[r2SCAN meta-GGA] a-InGaZnO4 obtained at a quenching rate of 270 K ps⁻¹, O atom (of a hydroxyl; neighbours Ga at 1.92 Å (which has 5 O), Zn at 2.01 Å (4 O), In at 2.50 Å (5 O); H at 0.971 Å; 0.97 Å from the defect) at interstitial H (charge -1; as a hydroxyl; nearest metals Zn at 2.4 Å, Ga at 2.4 Å, Ga at 2.5 Å, In at 2.7 Å and Zn at 2.7 Å) (remark: such values missed their lab check; a learned potential made the glass; the structure isn't a minimum in HSE06; it may ionize in a larger cell; metals trap two of the electrons, and in HSE06 such forms are almost never as stable as charge +1): quadrupole coupling C_Q of ¹⁷O = 6.69 MHz, field-gradient asymmetry η = 0.75
[r2SCAN+rVV10] pristine Pt(111) surface, reaction H2 → H* + H* (dissociative adsorption), 1.07 nm² surface cell (remark: this method missed its lab check on barriers; no saddle was found): activation barrier (from the start of the path) = 0.00 eV
[optB88-vdW//rev-vdW-DF2] CH3CO* + O* → CH2CO* + OH* on Ir(111) (remark: the same calculation in rev-vdW-DF2 missed its lab check; the barrier may be too low, as DFT didn't follow the whole path): activation barrier from the separately adsorbed reactants = 1.28 eV
[r2SCAN-D4//ωB97X-D3(BJ)] the gas-phase dissociation MoCl4(PMe3) → MoCl3(PMe3) + Cl (remark: not checked against measurements; a ground state's spin is unsure): bond dissociation energy at 0 K = 3.53 eV
[RPBE ΔSCF on r2SCAN+rVV10 geometries] bare Ru(0001), surface Ru atom (bonded to H and 9 Ru; level with the adsorbate-free surface's top heavy atom; one of 4 alike) beside reacted SiH3 (split into SiH (on Ru) and 2 × H (on Ru)), coverage 0.99 per nm² (remark: its lab check passed, but had no case like this; other products may be lower): core-level Ru 3d5/2 binding energy (from the Fermi level, calibrated to one measured line) = 279.67 eV, core-level Ru 3d5/2 binding-energy shift (relative to the substrate's own line) = -0.33 eV
[transition-state theory on ωB97M-V//r2SCAN+rVV10 with a CCSD(T) cluster correction] α-cristobalite SiO2(101) with surface densities of 2.4 × 10^14 cm⁻² OSiMe3 and 2.4 × 10^14 cm⁻² OH, etch step (*O)Si(CH3)3 + HF(g) → *OH + SiF(CH3)3(g) (HF breaking the last Si-O back bond), 1.63 nm² surface cell (remark: r2SCAN+rVV10 missed its lab check on barriers): log10 of the rate of crossing the barrier in s⁻¹ (from the gas at 1 Torr, per free site, 25 °C) = -14.1, log10 of the rate of crossing the barrier in s⁻¹ (from the gas at 1 Torr, per free site, 250 °C) = -7.1, log10 of the rate of crossing the barrier in s⁻¹ (from the gas at 1 Torr, per free site, 600 °C) = -3.3, log10 of the rate constant of crossing the barrier in s⁻¹ (from the adsorbed state, 25 °C) = -11.3, log10 of the rate constant of crossing the barrier in s⁻¹ (from the adsorbed state, 250 °C) = -1.0, log10 of the rate constant of crossing the barrier in s⁻¹ (from the adsorbed state, 600 °C) = 4.4
[r2SCAN meta-GGA] amorphous InGaZnO_x (In/Ga/Zn molar ratio 3/2/1), In atom (neighbours O at 2.01, 2.13, 2.19 and 2.22 Å; nearest metal Ga at 2.86 Å; 1.91 Å from the defect) with the most spin in its sphere at an O vacancy (charge +1; the missing O was bonded to 3 In and 1 Ga; nearest metals In at 1.9 Å, In at 2.3 Å, In at 2.5 Å, Ga at 2.8 Å and In at 3.8 Å) (remark: not checked against measurements; a learned potential made the glass; it may ionize in a larger cell; this method's Ga and In couplings were 30 to 70% too small in two measured radicals; the isotropic part lacks core polarization; this form is never the stable one in HSE06): isotropic ¹¹⁵In hyperfine coupling = 2270 MHz, principal ¹¹⁵In hyperfine value (smallest in size) = 2208 MHz, principal ¹¹⁵In hyperfine value (middle in size) = 2213 MHz, principal ¹¹⁵In hyperfine value (largest in size) = 2390 MHz
[r2SCAN meta-GGA] amorphous InGaZnO_x (In/Ga/Zn molar ratio 1/1/2), O atom (bonded to 2 In and 2 Zn; 2.04 Å from the defect) at an O vacancy holding one H (charge -1; as H on metal; the missing O was bonded to 2 In and 2 Zn; nearest metals In at 1.7 Å, Zn at 1.9 Å, Zn at 2.0 Å, Zn at 2.6 Å and Zn at 3.3 Å) (remark: such values missed their lab check; a learned potential made the glass; it may ionize in a larger cell; metals trap two of the electrons, and in HSE06 such forms are almost never as stable as charge +1; includes a lasting rearrangement of the glass): quadrupole coupling C_Q of ¹⁷O = 1.75 MHz, field-gradient asymmetry η = 0.47
[r2SCAN meta-GGA] β-Ga2O3 (space group C2/m), S-O pair (S_O–O_i), defect charge 0, O site with CN = 3, host d(O–Ga) = 1.84–1.94 Å (remark: such values missed their lab check, which had only other elements): initial-state Ga 2p binding-energy shift from the perfect crystal (mean over 2 atoms 2.5 Å from the defect's centre, the lower in value of 2 sorts there) = -0.33 eV, initial-state Ga 2p binding-energy shift from the perfect crystal (mean over 2 atoms 2.5 Å from the defect's centre, the higher in value of 2 sorts there) = 0.33 eV, initial-state Ga 2p binding-energy shift from the perfect crystal (one atom 2.7 Å from the defect's centre) = 0.70 eV, initial-state Ga 2p binding-energy shift from the perfect crystal (one atom 3.1 Å from the defect's centre) = 0.05 eV
[DFT (PBEsol)] Al3V (space group I4/mmm), randomly placed Al atoms on V sites, D022 structure, 6.2 per 100 lattice sites, or 25% of the V sites: shortest distance from V to the nearest V = 3.66 Å, shortest distance from V to the nearest Al = 2.61 Å, shortest distance from Al to the nearest Al = 2.63 Å
[PBEsol ΔSCF on r2SCAN geometries] anatase TiO2 (space group I4_1/amd), N-N pair (N_O–N_O), charge +2, atom: Ti with 4 O at 1.87 to 1.91 Å and 2 N at 1.99 to 2.14 Å, 2.0 Å from the defect (remark: such values missed their lab check, which had only other elements): core-level Ti 2p binding-energy shift (relative to the perfect crystal) = -0.61 eV
[transition-state theory on optB88-vdW//r2SCAN+rVV10] pristine W(110), HfCl4 adsorbed on a full inhibitor layer of butyl(dimethylamino)dimethylsilane (bound by SiMe2(nBu)(NMe2) → SiC8H20N* + ½ H2; 2.0 per nm²), 10 Pa gas pressure, 1.48 nm² cell (remark: not checked against measurements; with estimated vibrations): log10 of the equilibrium fractional coverage by the intact molecule, ignoring reactions (250 °C) = -7.8
[B2GP-PLYP-D3(BJ)//ωB97X-D3(BJ)] gas-phase negative ion formation via e⁻ + NbCl5(PH3) → NbCl4(PH3) + Cl⁻ (remark: not checked against measurements): thermochemical threshold energy at 0 K = -0.45 eV
[ωB97M-V//ωB97X-D3(BJ)] the gas-phase ligand exchange InCl3 + Si2H6 → InHCl2 + SiH3SiH2Cl: Eckart tunneling factor at the highest transition state (100 °C) = 1.1, Eckart tunneling factor at the highest transition state (200 °C) = 1, Eckart tunneling factor at the highest transition state (300 °C) = 1, Eckart tunneling factor at the highest transition state (400 °C) = 1
[LAK on r2SCAN geometries] amorphous Ga-Zn-O with Ga:Zn = 1:2, O atom (neighbours Ga at 1.86 Å (which has 4 O), Zn at 1.97 Å (4 O), Zn at 2.01 Å (4 O), Zn at 2.34 Å (4 O); 1.54 Å from the defect) at an O vacancy (charge +2; the missing O was bonded to 2 Ga and 2 Zn; nearest metals Zn at 1.6 Å, Zn at 2.1 Å, Ga at 2.4 Å, Ga at 2.9 Å and Zn at 3.1 Å) (remark: such values missed their lab check; a learned potential made the glass; includes a lasting rearrangement of the glass): quadrupole coupling C_Q of ¹⁷O = 3.98 MHz, field-gradient asymmetry η = 0.50
[r2SCAN+rVV10 on rescaled rev-vdW-DF2 geometries] Mo occupying a single Ru vacancy in CsCl-type RuSi, 2.2 Å below the mixed Ru–Si termination of the (110) surface (remark: the same calculation in rev-vdW-DF2 missed its lab check on pure metals): substitution energy (Mo taken from solid Mo, Ru returned to solid Ru) = 1.61 eV, segregation energy (from the like site 4.2 Å deep, negative if this site is favored) = 0.32 eV
[B2GP-PLYP-D3(BJ)//ωB97X-D3(BJ)] gaseous Me-amd, name: the neutral radical of the N,N'-dimethylacetamidinato ligand (remark: not checked against measurements): vertical ionization energy = 8.93 eV, adiabatic ionization energy (the cation is rearranged) = 8.09 eV, vertical electron affinity = 1.58 eV, anion vertical detachment energy = 1.91 eV
[ωB97X-D3(BJ)] gaseous SiHBrI2⁻, doublet, anion of: bromodiiodosilane: Hirshfeld spin population on the Br atom = 0.06, Hirshfeld spin population on each I atom = 0.24
[ωB97M-V//ωB97X-D3(BJ)] gaseous NbMe4, name: tetramethylniobium: Nb 4d share of the extra electron's orbital in the relaxed anion = 89 %, H 1s share of the extra electron's orbital in the relaxed anion = 8 %, root-mean-square radius of the extra electron's orbital in the relaxed anion = 1.4 Å
[HSE06 + Boltzmann transport with a constant mean free path] TaFeP (space group Pnma), r2SCAN structure, axes b < a < c (remark: not checked against measurements): transverse orbital magnetoresistance Δρ/ρ (averaged over three axes, with field times mean free path at 100 T nm) = 1.1 %, transverse orbital magnetoresistance Δρ/ρ (averaged over three axes, with field times mean free path at 1000 T nm) = 46 %, longitudinal orbital magnetoresistance Δρ/ρ (averaged over three axes, with field times mean free path at 100 T nm) = 0.40 %, longitudinal orbital magnetoresistance Δρ/ρ (averaged over three axes, with field times mean free path at 1000 T nm) = 9.9 %
[PBEsol on rescaled r2SCAN geometries] PtAl (space group P213), free-standing 2.19 nm thick (100) film, 18 atomic layers, both faces Al/Pt-terminated and cut 0.92 Å above the next Al/Pt layer (remark: this method missed its lab check on elements' work functions): work function = 4.57 eV
[r2SCAN with HSE06 band edges] monoclinic ZrO2 (space group P2_1/c), W-on-Zr substitution (remark: such peaks were too low in GaN): emission peak if radiative (hole capture at charge +1) = 2.16 eV
[r2SCAN+rVV10] B- and P-doped silica glass with B:P:Si = 3:2:14 (simulated as Si28B6P4O75), one H2 molecule, lowest-energy site in one cell, centered 3.09 Å from the nearest atom of the pristine glass, shortest contact H–O 2.74 Å (remark: not checked against measurements; the glass is a bond-switching model): solution energy (from the free gas, negative if bound) = -0.13 eV, zero-point correction to the solution energy = 0.06 eV
[ωB97X-D3(BJ)] gaseous GaFBr⁻, singlet, anion of: bromofluorogallium: Hirshfeld charge on the Ga atom = -0.05 e, Hirshfeld charge on the F atom = -0.44 e, Hirshfeld charge on the Br atom = -0.52 e
[DD-r2SCAN] beta-Si3N4 (space group P63/m), interstitial Si, net spin 0 μB at charge +2 and 1 μB at charge +1 (remark: such values missed their lab check): vertical emission energy if radiative (electron capture at charge +2) = 3.52 eV, vertical photoionization energy (electron release from charge +1) = 5.05 eV, vertical emission energy if radiative (hole capture at charge +1) = 1.90 eV, vertical photoionization energy (hole release from charge +2) = 3.43 eV
[DFT-LDA] polar orthorhombic (Pca21) HfO2 with Ca on 3.12% of the cation sites and compensating vacancies on 1.56% of the O sites, (001) film at +1% biaxial strain, one quasi-random Hf31CaO63 cell (remark: not checked against measurements): lattice constant a = 5.237 Å, lattice constant b = 5.030 Å, lattice constant c = 4.983 Å
[PBEsol on r2SCAN geometries] Y-for-Ta substitution in amorphous Ta2N, mean of the per-site values (remark: not checked against measurements; a learned potential made the glass): substitution energy (against bulk Y and bulk Ta) = 0.23 eV
[rev-vdW-DF2//r2SCAN+rVV10] (0001)-oriented LaF3 surface, reaction La(NH3)2* + 3 F* → La vacancy + LaF3(NH3)2(g) at a top La atom (originally bonded to 9 F), 1.33 nm² surface cell (remark: not checked against measurements; a state may be metastable): desorption energy of the etch product = 4.56 eV
[LAK + Boltzmann transport with a constant mean free path] Pt3Ge2 (space group Cmcm), r2SCAN structure, axes a < c < b (remark: the same calculation in r2SCAN missed its lab check; a component's sign depends on the scattering that is assumed): ordinary weak-field Hall coefficient at 295 K (negative if electron-like) (field along a) = 0.223 ×10⁻¹⁰ m³/C, ordinary weak-field Hall coefficient at 295 K (negative if electron-like) (field along b) = -0.379 ×10⁻¹⁰ m³/C, ordinary weak-field Hall coefficient at 295 K (negative if electron-like) (field along c) = -1.30 ×10⁻¹⁰ m³/C, ordinary weak-field Hall coefficient at 295 K (negative if electron-like) (averaged over directions) = -0.485 ×10⁻¹⁰ m³/C
[DD-r2SCAN] zinc-blende SiGe (space group F-43m), vacancy of Si next to interstitial F, an ordered alloy, net spin 2 μB at charge -1 and 1 μB at charge -2 (remark: the same atoms are lower as another defect; the spin is unsure; such barriers missed their lab check, and real ones can be far lower): classical capture barrier from the configuration-coordinate curves (electron capture at charge -1) = 0.01 eV, Marcus capture barrier (electron capture at charge -1) = 0.01 eV, Marcus capture barrier (hole capture at charge -2) = 1.26 eV
[r2SCAN-D4//ωB97X-D3(BJ)] the gas-phase ion-pair formation e⁻ + SnFBr2 → SnBr2⁺ + F⁻ + e⁻ (remark: not checked against measurements): thermochemical threshold energy at 0 K = 9.23 eV
[DD-PBE0] an interstitial O2 molecule in amorphous In-Ga-Zn oxide (In:Ga:Zn = 1:2:1), at a site beside a void where it rests at charge 0 as a triplet O2 molecule, with O bonded to no metal, and O bonded to Zn at 2.46 Å (remark: a learned potential made the glass; not checked against measurements, and a related check on crystals missed; one site in one model): transition level below conduction band (0/-2) = 1.03 eV, transition level below conduction band (0/-1) = 1.00 eV, transition level below conduction band (-1/-2) = 1.06 eV